Simulation summary

We ran WC on Al$_{6}$CuPt in P$\bar{6}$m2 and found that its computed band gap is 0.00 eV.

We ran PBEsol+DMFT on Mg$_{3}$MnNi$_{2}$ in P4/mmm (remark: not the ground state) and found that its computed band gap is 0.00 eV.

When AlAu$_{6}$ in R$\bar{3}$ (at 20 gigapascals) is calculated with mBEEF, the DOS within ~0.2 eV of E$_{F}$ is 0.278 states/eV per atom.

When CePtPO in P4/nmm is calculated with PBEsol, the DOS within ~0.2 eV of E$_{F}$ is 1.231 states/eV per atom.

We ran BLYP on Ti2Mn2Ir2GaSi in C222 (spins 120° spiral) and found that its net magnetization is 0.00 μB/atom.

When Br$_{6}$OsTl in R$\bar{3}$m (constrained to the OsTlCl$_{6}$ lattice) is calculated with LDA, the net magnetization is 0.00 μB/atom.

We ran HSE06 on Al4B3P3As4 in R3m (+1.5% uniaxial strain along [0001]) and found that its computed band gap is 1.11 eV.

We ran HSE06+D3(BJ) on LuSe5 in Cmcm (+3% biaxial strain in the (010) plane) and found that its DOS within ~0.4 eV of E$_{F}$ is 0.421 states/eV per atom.